Calculated properties

| Formula | Case | Method | Remark | Mean electronic dielectric constant |
|---|---|---|---|---|
| Al-doped tetragonal (P42/nmc) ZrO2 with Al on 6.25% of cation sites and compensating vacancies on 1.56% of O sites | +2% biaxial strain relative to the polar phase's (111) plane, lowest-energy orientation for this phase, one Zr30Al2O63 SQS cell | r²SCAN+rVV10 | not checked against measurements; the tetragonal cell is distorted, and is tetragonal only on average | 4.92 |
| P21/c ZrO2 with 6.25% of the cations replaced by Al and 3.12% by W | 0 GPa, Zr29Al2WO64 quasirandom supercell, single configuration | r²SCAN | not checked against measurements | 4.82 |
| Y-doped tetragonal (P42/nmc) Hf0.5Zr0.5O2 with Y on 6.25% of cation sites and compensating vacancies on 1.56% of O sites | -1% biaxial strain relative to the polar phase's (111) plane, lowest-energy orientation for this phase, one Hf15Zr15Y2O63 SQS cell | GGA-PBEsol | not checked against measurements; the tetragonal cell is distorted, and is tetragonal only on average | 5.28 |
| La-doped tetragonal (P42/nmc) ZrO2 with La on 12.5% of cation sites and compensating vacancies on 3.12% of O sites | 0% biaxial strain relative to the polar phase's (001) plane, lowest-energy orientation for this phase, one Zr28La4O62 SQS cell | r²SCAN | not checked against measurements; the tetragonal cell is distorted, and is tetragonal only on average | 4.93 |
| monoclinic (P21/c) Hf0.5Zr0.5O2 with Sc on 3.12% of the cation sites and P on 3.12% of the cation sites | stress-free, one quasi-random Hf15Zr15ScPO64 cell | HSE | not checked against measurements | 4.32 |
| Y-doped tetragonal (P42/nmc) HfO2 with Y on 6.25% of cation sites and compensating vacancies on 1.56% of O sites | -3% biaxial strain relative to the polar phase's (001) plane, lowest-energy orientation for this phase, one Hf30Y2O63 SQS cell | LDA | not checked against measurements | 5.17 |
| tetragonal (P42/nmc) HfO2 with Al on 6.25% of the cation sites and compensating vacancies on 1.56% of the O sites | clamped to the polar phase's (001) plane at +1% biaxial strain, in its own lowest orientation, one quasi-random Hf30Al2O63 cell | LDA | not checked against measurements; the tetragonal cell is distorted, and is tetragonal only on average | 5.01 |
| O-deficient t-Hf0.5Zr0.5O2 (P42/nmc) with 3.12% of O sites vacant and uncompensated | -2% biaxial strain relative to the polar phase's (111) plane, lowest-energy orientation for this phase, one Hf16Zr16O62 SQS cell | GGA-PBEsol | not checked against measurements; the tetragonal cell is distorted, and is tetragonal only on average; the atoms moved further after the cell was relaxed, which leaves some stress | 5.85 |
| tetragonal Hf0.5Zr0.5O2 (P42/nmc) with cation sites 6.25% occupied by Sn and O sites 1.56% vacant, uncompensated | 0 GPa, Hf15Zr15Sn2O63 quasirandom supercell, single configuration | LDA | not checked against measurements | 5.47 |
| monoclinic (P21/c) ZrO2 with Lu on 6.25% of the cation sites and Ta on 6.25% of the cation sites | stress-free, one quasi-random Zr28Lu2Ta2O64 cell | LDA | not checked against measurements | 5.31 |
| monoclinic Hf0.25Zr0.75O2, space group P21/c, with Ge substituted on 3.12% of the cation sublattice | 0 GPa, Zr24Hf7GeO64 quasirandom supercell, single configuration | HSE | not checked against measurements | 4.45 |
| tetragonal (P42/nmc) HfO2 with Sc on 6.25% of the cation sites and compensating vacancies on 1.56% of the O sites | clamped to the polar phase's (001) plane at -1% biaxial strain, in its own lowest orientation, one quasi-random Hf30Sc2O63 cell | r²SCAN | not checked against measurements | 4.72 |